Calculated properties

With rev-vdW-DF2 with HSE06 band edges, we obtain for strontium substituting for indium (Sr_{In}) in wurtzite InN (chemical potentials referenced to the elemental phases) (remark: an unsure finite-size correction; not checked against measurements) a formation energy with Fermi level in mid gap of 0.48 eV and a most stable charge with Fermi level in mid gap of 0.00 e.
Calculations on potassium substituting for beryllium (K_{Be}) in wurtzite BeO (P6_3mc, No. 186) (chemical potentials referenced to the elemental phases) with rev-vdW-DF2 with HSE06 band edges (remark: not converged with the cell's size; not checked against measurements) yield a formation energy with Fermi level in mid gap of 7.45 eV and a most stable charge with Fermi level in mid gap of -1 e.
Calculations on platinum at an interstitial site (Pt_{i}) in rock-salt PbSe (Fm-3m, No. 225) (chemical potentials referenced to the elemental phases) with HSE06 (remark: a lower state may be missing; a hybrid suits this metal reservoir poorly; not checked against measurements) yield a formation energy with Fermi level in mid gap of 0.92 eV, a most stable charge with Fermi level in mid gap of 0.00 e and a formation energy with Fermi level at valence band top (charge 0) of 0.92 eV.
With rev-vdW-DF2 with HSE06 band edges, we obtain for lithium substituting for aluminum (Li_{Al}) in monoclinic GaAl7N8 (Cm, No. 8) (ordered alloy, Wyckoff position 2a, coordinated by 4 N at an average distance of 1.90 Å, chemical potentials referenced to the elemental phases) (remark: a lower state may be missing; not checked against measurements) a formation energy with Fermi level in mid gap of 3.86 eV and a most stable charge with Fermi level in mid gap of -2 e.
Calculations on Ir on Ga's site in Ga3AlP4 (P-43m) (an ordered alloy, with the pure elements as reservoirs) with rev-vdW-DF2 with HSE06 band edges (remark: a lower state may be missing; not checked against measurements) yield a formation energy with Fermi level in mid gap of 1.97 eV and a most stable charge with Fermi level in mid gap of 0.00 e.
With r²SCAN with HSE06 band edges, we obtain for barium substituting for zirconium (Ba_{Zr}) in zircon (ZrSiO4) (chemical potentials referenced to the elemental phases) (remark: not checked against measurements) a formation energy with Fermi level in mid gap of 6.73 eV and a most stable charge with Fermi level in mid gap of -2 e.
With HSE06, we obtain for chromium substituting for magnesium (Cr_{Mg}) in orthorhombic MgZnO2 (Pmc2_1, No. 26) (ordered structure, atoms exchanged with the bulk elements) (remark: a hybrid suits this metal reservoir poorly; not checked against measurements) a formation energy with Fermi level in mid gap of 1.35 eV, a most stable charge with Fermi level in mid gap of 1 e, a formation energy with Fermi level at valence band top (charge +2) of -2.44 eV, a formation energy with Fermi level at valence band top (charge +1) of -0.59 eV and a formation energy with Fermi level at valence band top (charge 0) of 2.67 eV.
With r²SCAN+rVV10 with HSE06 band edges, we obtain for cobalt substituting for molybdenum (Co_{Mo}) in 2H-MoSe2 (chemical potentials referenced to the elemental phases) (remark: not checked against measurements) a formation energy with Fermi level in mid gap of 3.52 eV and a most stable charge with Fermi level in mid gap of -1 e.
Calculations on tungsten substituting for zinc (W_{Zn}) in tetragonal Zn2SnO4 (P4_122, No. 91) (Wyckoff site 4a, coordination number 6 with O ligands, mean distance 2.13 Å, each chemical potential equal to the energy per atom of the pure element) with rev-vdW-DF2 with HSE06 band edges (remark: a lower state may be missing; an unsure finite-size correction; not checked against measurements) yield a formation energy with Fermi level in mid gap of -1.54 eV and a most stable charge with Fermi level in mid gap of 3 e.
Calculations on interstitial Au in Dy2O3 (Ia-3) (with the pure elements as reservoirs) with r²SCAN with HSE06 band edges (remark: a lower state may be missing; the guest's 4f shell is frozen; not checked against measurements) yield a formation energy with Fermi level in mid gap of 4.12 eV and a most stable charge with Fermi level in mid gap of 1 e.
With r²SCAN with HSE06 band edges, we obtain for Sb on P's site in InAlP2 (P-4m2) (with the pure elements as reservoirs) (remark: not checked against measurements) a formation energy with Fermi level in mid gap of 1.07 eV and a most stable charge with Fermi level in mid gap of 0.00 e.
With rev-vdW-DF2 with HSE06 band edges, we obtain for manganese at an interstitial site (Mn_{i}) in monoclinic As2Se3 (C2/m, No. 12) (chemical potentials referenced to the elemental phases) (remark: a lower state may be missing; not checked against measurements) a formation energy with Fermi level in mid gap of -0.01 eV and a most stable charge with Fermi level in mid gap of 2 e.
With HSE06, we obtain for iridium substituting for scandium (Ir_{Sc}) in bixbyite Sc2O3 (Wyckoff site 8a, coordination number 6 with O ligands, mean distance 2.12 Å, each chemical potential equal to the energy per atom of the pure element) (remark: a hybrid suits this metal reservoir poorly; not checked against measurements) a formation energy with Fermi level in mid gap of 8.09 eV, a most stable charge with Fermi level in mid gap of 0.00 e, a formation energy with Fermi level at valence band top (charge +3) of 3.43 eV, a formation energy with Fermi level at valence band top (charge +2) of 4.13 eV, a formation energy with Fermi level at valence band top (charge +1) of 5.67 eV and a formation energy with Fermi level at valence band top (charge 0) of 8.09 eV.
With HSE06, we obtain for interstitial Mn in ZnTe (F-43m) (with the pure elements as reservoirs) (remark: a lower state may be missing; the guest may have taken a host atom's site; a hybrid suits this metal reservoir poorly; not checked against measurements) a formation energy with Fermi level in mid gap of 1.25 eV, a most stable charge with Fermi level in mid gap of 1 e, a formation energy with Fermi level at valence band top (charge +1) of 0.09 eV and a formation energy with Fermi level at valence band top (charge 0) of 1.53 eV.
Calculations on potassium substituting for silicon (K_{Si}) in tetragonal HfSiO4 (I4_1/amd, No. 141) (best-case growth conditions for incorporation, μ_K = -2.91 eV and μ_Si = -7.1 eV with the elemental standard states as zero) with r²SCAN with HSE06 band edges (remark: not converged with the cell's size; not checked against measurements) yield a formation energy with Fermi level in mid gap of 6.52 eV.
With rev-vdW-DF2 with HSE06 band edges, we obtain for cobalt substituting for cadmium (Co_{Cd}) in zinc-blende CdTe (F-43m, No. 216) (chemical potentials referenced to the elemental phases) (remark: not checked against measurements) a formation energy with Fermi level in mid gap of 1.55 eV and a most stable charge with Fermi level in mid gap of 0.00 e.
Calculations on phosphorus substituting for indium (P_{In}) in cubic InAl3As4 (P-43m, No. 215) (ordered structure, atoms exchanged with the bulk elements) with r²SCAN with HSE06 band edges (remark: not checked against measurements) yield a formation energy with Fermi level in mid gap of 2.54 eV and a most stable charge with Fermi level in mid gap of 1 e.
With HSE06, we obtain for erbium substituting for aluminum (Er_{Al}) in YAG (Y3Al5O12) (Ia-3d, No. 230) (Wyckoff site 16a, coordination number 6 with O ligands, mean distance 1.92 Å, each chemical potential equal to the energy per atom of the pure element) (remark: the guest's 4f shell is frozen; not checked against measurements) a formation energy with Fermi level in mid gap of -0.09 eV, a most stable charge with Fermi level in mid gap of 0.00 e and a formation energy with Fermi level at valence band top (charge 0) of -0.09 eV.
With rev-vdW-DF2 with HSE06 band edges, we obtain for silver substituting for aluminum (Ag_{Al}) in B3 AlSb (chemical potentials referenced to the elemental phases) (remark: not checked against measurements) a formation energy with Fermi level in mid gap of 1.62 eV and a most stable charge with Fermi level in mid gap of -2 e.
With HSE06, we obtain for sulfur substituting for oxygen (S_{O}) in orthorhombic PbZrO3 (site 4f, 2 × Zr at ⟨d⟩ = 2.05 Å, elemental phases as atomic reservoirs) (remark: a lower state may be missing; not checked against measurements) a formation energy with Fermi level in mid gap of 3.03 eV, a most stable charge with Fermi level in mid gap of 0.00 e, a formation energy with Fermi level at valence band top (charge 0) of 3.03 eV and a formation energy with Fermi level at valence band top (charge -2) of 10.54 eV.
Calculations on lithium substituting for bismuth (Li_{Bi}) in tellurobismuthite (Bi2Te3) (chemical potentials referenced to the elemental phases) with rev-vdW-DF2 with HSE06 band edges (remark: not checked against measurements) yield a formation energy with Fermi level in mid gap of -0.57 eV and a most stable charge with Fermi level in mid gap of -2 e.
With r²SCAN+rVV10 with HSE06 band edges, we obtain for oxygen at an interstitial site (O_{i}) in galena (PbS) (chemical potentials referenced to the elemental phases) (remark: a lower state may be missing; not checked against measurements) a formation energy with Fermi level in mid gap of -0.71 eV and a most stable charge with Fermi level in mid gap of -2 e.
With HSE06, we obtain for rhodium substituting for bismuth (Rh_{Bi}) in α-Bi2Se3 (chemical potentials referenced to the elemental phases) (remark: a hybrid suits this metal reservoir poorly; not checked against measurements) a formation energy with Fermi level in mid gap of 0.06 eV, a most stable charge with Fermi level in mid gap of 0.00 e and a formation energy with Fermi level at valence band top (charge 0) of 0.06 eV.
Calculations on cadmium substituting for aluminum (Cd_{Al}) in monoclinic YAl3N4 (Cm, No. 8) (ordered alloy, Wyckoff position 2a, coordinated by 4 N at an average distance of 1.96 Å, chemical potentials referenced to the elemental phases) with r²SCAN with HSE06 band edges (remark: not converged with the cell's size; not checked against measurements) yield a formation energy with Fermi level in mid gap of 3.42 eV and a most stable charge with Fermi level in mid gap of -1 e.